Sn_Si substitutional defect at the (011) twin boundary in C54-type TiSi2, most stable site, one solute atom per 1.13 nm², with a the shortest axis and c the longest by r²SCAN => d_min(Sn-Si) at the Sn solute 2.66 Å, d_min(Sn-Ti) at the Sn solute 2.67 Å, Bader charge of the Sn solute -0.35 e, tin solute atomic volume from Voronoi analysis 15.9 Å^3
an O vacancy with added N near the interface of amorphous Al2O3 on amorphous InGaZnO4, 1.5 Å into the amorphous InGaZnO4 from interface 1 by HISS (remark: one site in one model; a nearby site is lower; a lower state of another sort isn't counted; a lower structure may be missing; not checked against measurements) => energy required to remove the N atom to a free neutral atom at fixed defect charge +2 2.79 eV
atomic F adsorbed on α-quartz SiO2(0001) with 9.7 F per nm², at an adsorbate coverage of 0.70 per square nanometre by ωB97M-V//r2SCAN+rVV10 (remark: not checked against measurements; a bond of the surface opens) => adsorption energy (negative if bound) -0.74 eV, ΔE_ads relative to ½ F2(g) 0.07 eV
gas-phase electron-impact dissociative ionization e + Re(OH)4 → Re(OH)3⁺ + OH + 2e by B2GP-PLYP-D3(BJ)//ωB97X-D3(BJ) (remark: not checked against measurements; a ground state's spin is unsure) => thermochemical threshold at 0 K 10.94 eV
anatase TiO2, Cu_{Ti}, charge -1, spin 1, about D2d symmetry, nucleus: Ti with 6 O at 1.90 to 2.01 Å, 3.01 Å from the atom with the most spin, mean of 4 alike by HSE06 (remark: not checked against measurements) => C_Q(⁴⁷Ti) -6.77 MHz, asymmetry parameter η 0.11
wurtzite AlN with B on 8.33% of the cation sites, stress-free, one quasi-random Al44B4N48 cell, uniform polarization reversal through the layered hexagonal structure by HSE06 on r2SCAN+rVV10 geometries (remark: not checked against measurements) => transition-state energy for polarization switching, relative to the initial polar state 271.2 meV per formula unit
gas-phase dissociative ionization e⁻ + HtBu-amd → tBu-amd⁺ (rearranged) + H + 2 e⁻, parent molecule: N,N'-di-tert-butylacetamidine by B2GP-PLYP-D3(BJ)//ωB97X-D3(BJ) (remark: this method's mean absolute error is over its lab check's limit) => thermochemical threshold at 0 K 9.23 eV
the reaction Ru(EtCp)(dmpd)* + O* → Ru(dmpd)* + cyclo[C(CH2CH3)(O)CHCHCHCH]* on Ru(0001) precovered with 5.0 O per nm², 1.59 nm² cell, dmpd: 2,4-dimethylpentadienyl by optB88-vdW//rev-vdW-DF2 (remark: the same calculation in rev-vdW-DF2 missed its lab check on clean surfaces' barriers; a lower path, on which other bonds change too, may exist; DFT didn't follow the whole path) => activation energy relative to the separately adsorbed reactants 1.89 eV
Si_C near the interface of SiO2 with the polar (0001) and (000-1) faces of 4H-SiC, 3.8 Å into the 4H-SiC from interface 1, the Si face, (0001), of 4H-SiC against SiO2, at a site bonded to 4 Si, Fermi level at the VBM of 4H-SiC, against Si and graphite by HISS (remark: one site in one model; not checked against measurements) => defect formation energy in charge state +2 3.41 eV, defect formation energy in charge state +1 3.23 eV, defect formation energy in charge state 0 3.62 eV
NbSi2 in P6222, unsupported (0001) film with a thickness of 0.88 nm, made, 4 ML thick by r²SCAN => relaxed interlayer spacing d_1,2 (layers numbered from the top) 2.191 Å, relaxed interlayer spacing d_2,3 (layers numbered from the top) 2.206 Å, relaxed interlayer spacing d_3,4 (layers numbered from the top) 2.191 Å
near-interface H interstitial in Al2O3/Si(001), 7.9 Å into the Si from interface 2, the lower (001) face of Si against Al2O3, bonded to 2 Si at charge +1, bonded to 1 Si at charge -1 by TASK (remark: one site in one model; the same calculation in HSE06 missed its lab check) => disproportionation energy U_eff for 2 D^q → D^(q+1) + D^(q−1), q = 0 0.01 eV
As on Ga's site with added H near the interface of Al2O3 on As-terminated In0.5Ga0.5As(001), 8.3 Å into the In0.5Ga0.5As from its upper (001) interface with Al2O3, arsenic-terminated (interface 1) by r²SCAN (remark: one site in one model; the passivant doesn't stay bonded at the defect; not checked against measurements) => reaction energy ΔE of passivation by atom exchange with H2 molecules, for a Fermi level in the middle of the In0.5Ga0.5As band gap (ΔE < 0 if exothermic) 0.21 eV
gas-phase dissociative ionization e⁻ + CoH(chd) → Co(chd) + H⁺ + 2 e⁻, chd: 1,3-cyclohexadiene by B2GP-PLYP-D3(BJ)//ωB97X-D3(BJ) (remark: not checked against measurements; spin-contaminated; a ground state's spin is unsure) => thermochemical threshold at 0 K 16.67 eV
aqueous conversion of [Ce(C4H4O6)(H2O)6]²⁺ (square antiprismatic, singlet, ligand bound by 1 alcohol O and 1 carboxyl O, protonated at alcohol O and carboxyl O) to [Ce(C4H4O6)(H2O)6]²⁺ (capped square antiprismatic, singlet, ligand bound by 1 alcohol O, 1 alcohol OH and 1 carboxyl O, protonated at carboxyl O and coordinated alcohol O), ligand, in any protonation state: L-tartrate by PBE0-D3(BJ)/SMD//B3LYP-D4 with no outer waters (remark: not checked against measurements) => standard Gibbs energy change (ΔG°, 25 °C) 14.2 kJ mol⁻¹
Si replacing Al at the coincidence heterointerface of NiAl(110) and the Ta-terminated (0001) face of WC-prototype TaN, 1 solute per 1.51 nm², 13:20 surface unit cell match, twist angle 16.1°, TaN strain 1.5% and -0.6% by PBEsol (remark: the same calculation in r2SCAN missed its lab check; an idealized interface, with no sites tried inside the TaN; the conductor would break within itself first) => Rice-Wang ΔW_sep per solute, solute retained on the cleaved NiAl surface (< 0 embrittling) 0.48 eV
MoSi2 in I4/mmm, C11b structure, under a constant hydrostatic pressure of 8 GPa, in tension along [100], other stresses relaxed, stress and strain counted from the hydrostatic state by r²SCAN (remark: not checked against measurements; in r2SCAN an instability sets in before the peak) => ideal tensile strength (first maximum of the true stress) 44.2 GPa, ε_eng at peak tensile stress 16 %
dissociation of adsorbed Mo(NH)(PF3)2 into adsorbed MoN(PF3)2 and H on Mo/N-terminated β-Mo2N(001) by harmonic transition-state theory on optB88-vdW//rev-vdW-DF2 (remark: the same calculation in rev-vdW-DF2 missed its lab check on barriers) => log10 of the forward rate coefficient in s⁻¹ at 200 °C 2.9, log10 of the forward rate coefficient in s⁻¹ at 300 °C 4.9, log10 of the forward rate coefficient in s⁻¹ at 400 °C 6.3, log10 of the reverse rate constant in s⁻¹ at 300 °C, per site at unit coverages 4.8
dissociation of adsorbed CH3I into CH3* and I* on Si-terminated NiSi2(111) by harmonic transition-state theory on RPBE//rev-vdW-DF2 => log10 of the reverse rate constant in s⁻¹ at 300 °C, per site at unit coverages -9.4, log10 of the reaction probability per incident gas molecule at 300 °C -10.8
Pca2_1 HfO2 (001) slab in vacuum (6 cation layers), polar c axis, 1 O replaced by 2 F apiece on each surface per 26 Å² cell, faces labeled by the as-cut polarization by PBEsol on r2SCAN+rVV10 geometries (remark: not checked against measurements; the film left that phase as it relaxed, and what it became depends on the search) => excess energy normalised to surface area, averaged over both sides, taking the crystal and free HF and H2O at 0 K as zero 0.056 J m-2, relative energy (references: monoclinic P21/c bulk, free HF and free H2O, 0 K) 75.2 meV per cation, vacuum-level shift on going from the negatively to the positively polarised face -0.14 eV
the first transition state in the aqueous oxidation of the Si-H bond of Si(OH)2F-H by H2O2, 3 further explicit waters, etchant at 1 mol/L, multistep oxidation; at this point: Si-O forms and 2 H transfers by B3LYP-D4/C-PCM => silicon–hydrogen separation along the bond to the leaving group 1.480 Å, absolute value of the imaginary frequency 48 cm⁻¹, length of the forming Si–O bond 1.837 Å, ∠(incoming group···central atom–leaving group) 90 °
the intermediate in the aqueous cleavage of the Ti-O bond of TiF3-OTi(OH)3 (a cluster model of TiO2) by HF with H3O⁺, 3 further explicit waters, etchant at 1 mol/L, its parts already together, a path on which the metal first binds the new group; at this point: with the bond whole and a new group other than water on the metal by B3LYP-D4/C-PCM => titanium–oxygen separation along the bond to the leaving group 1.942 Å
pristine Mo(110), reaction benzotriazole → C6H4N3* + H* (by C-H scission), cell footprint 1.12 nm², gas pressure set to 10 Pa by transition-state theory on optB88-vdW//r2SCAN+rVV10 (remark: r2SCAN+rVV10 missed its lab check on sticking probabilities; assumes that the H is carried off; with estimated vibrations) => log10 of net reaction events per site per second at 150 °C, disregarding competing reactions 4.3, log10 of net reaction events per site per second at 250 °C, disregarding competing reactions 4.3, log10 of net reaction events per site per second at 350 °C, disregarding competing reactions 4.3, log10 of net reaction events per site per second at 450 °C, disregarding competing reactions 4.3
reaction AlH(CH3)2* + IrF6* → AlH(CH3)2F* + IrF5* on the Al/Ir-terminated IrAl(110) surface by optB88-vdW//rev-vdW-DF2 (remark: the same calculation in rev-vdW-DF2 missed its lab check; a bond is so stretched that an adsorbate may be little more than its pieces; the surface itself rearranges; the barrier may be far too high, as the path may not begin at the reactant's lowest pose; the saddle is mainly another motion than the bond's breaking; further bonds break past the saddle) => activation energy relative to the separately adsorbed reactants 0.84 eV
free-standing pristine monolayer 1T-HfS2, in a periodic sheet of 48 atoms by r2SCAN+rVV10 => net spin magnetic moment μ_s 0.00 μB, radius of the widest straight channel through the sheet (to the nuclei) 1.20 Å
pristine Cu(111), tricarbonyl(2,3-dimethylbutadiene)ruthenium adsorbed on a full inhibitor layer of 3-hexyne (bound by hexyne → C6H9* + ½ H2; 2.7 per nm²), less one molecule per cell,, slab cell with a surface area of 1.48 nm² by transition-state theory on rev-vdW-DF2//r2SCAN+rVV10 (remark: not checked against measurements; with estimated vibrations) => molecular desorption activation energy from the local Arrhenius slope at 250 °C 0.62 eV, log10 k_des (k_des in s⁻¹) for desorption of the intact molecule at 150 °C 11.1, log10 k_des (k_des in s⁻¹) for desorption of the intact molecule at 250 °C 12.5
O vacancy with added H and F near the a-HfO2/a-In3GaZn2O8 interface, 0.1 Å into the a-HfO2 from interface 1 by HSE06 (remark: one site in one model; a lower structure may be missing; not checked against measurements) => passivation reaction energy (exothermic negative), chemical potentials from H2 and F2 molecules, Fermi level at midgap of amorphous In3GaZn2O8 -4.17 eV, passivation reaction energy (negative if exothermic) from HF (Fermi level at mid-gap of amorphous In3GaZn2O8) -1.27 eV
initially bare Al(100), after adsorbing 25.1 F per nm², removal of one surface atom as AlF(g), 1.27 nm² cell by r2SCAN+rVV10 (remark: not checked against measurements; a rebuilt layer, which a real surface needn't reach; an upper bound) => energy of removal at the most favourable site found, using surface ligands where any are needed 4.66 eV
gas-phase reaction Al(C2H5)2F → AlH(C2H5)F + C2H4 by optB88-vdW//PBE0-D3(BJ) (remark: the same calculation in ωB97M-V missed its lab check) => molar enthalpy of reaction at 298 K 113.0 kJ mol⁻¹
non-crystalline In2O3, In atom (with a share of the trapped electrons; neighbours O at 2.12, 2.12, 2.14 and 2.20 Å; nearest metal In at 3.04 Å; 2.75 Å from the defect) at interstitial H (charge -1; as a hydroxyl; nearest metals In at 2.6 Å, In at 2.7 Å, In at 2.8 Å, In at 2.9 Å and In at 2.9 Å) by LAK on r2SCAN geometries (remark: such values missed their lab check, which had only other elements; a learned potential made the glass; it may ionize in a larger cell; metals trap two of the electrons, and in HSE06 such forms are almost never as stable as charge +1; includes a lasting rearrangement of the glass; the sign means little, as η is near 1) => ¹¹⁵In nuclear quadrupole coupling constant (C_Q) -110 MHz, electric field gradient asymmetry parameter 0.77
a-InGaZnO4 obtained at a quenching rate of 3 K ps⁻¹, Zn atom (bonded to 5 O; 3.99 Å from the defect) at an O vacancy (charge 0; the missing O was bonded to 1 In, 1 Ga and 1 Zn; nearest metals Ga at 1.5 Å, Zn at 1.8 Å, In at 1.8 Å, In at 3.4 Å and Zn at 3.4 Å) by r²SCAN (remark: not checked against measurements; a learned potential made the glass; with the core hole its sign may differ) => Zn 1s binding energy shift without final-state effects, relative to the Zn average in the defect-free film -0.48 eV, initial-state Zn 1s core-level binding energy shift relative to the same atom in the defect-free structure 0.14 eV
Si(100)-(2×1) passivated with one F per dimer atom (two per dimer), etch step (*Si)SiF3 → *SiF + SiF2(g) (SiF2 leaving; once the site has reacted with 2 F2; Ge in place of one of the site's Si neighbours), A = 1.18 nm² per surface cell by RPBE//r2SCAN+rVV10 (remark: not checked against measurements) => reaction energy to the adsorbed products, before desorption 1.74 eV
GeSi3 in P-4m2, interstitial Cu, an ordered alloy, with the pure elements as reservoirs by r2SCAN with HSE06 band edges (remark: a lower state may be missing; not checked against measurements) => formation energy with the Fermi level at midgap 1.50 eV, lowest-formation-energy charge state at midgap 1 e